Simulation summary

NbSiC2 (P3m1) | DFT-PBEsol | ΔE_f 0.00 eV atom⁻¹
Mn2Ge2Se2TeS (Pm) | DFT-r2SCAN (remark: not the ground state; doubtful: it includes the strain energy of another functional's geometry) | ΔE_f -0.40 eV atom⁻¹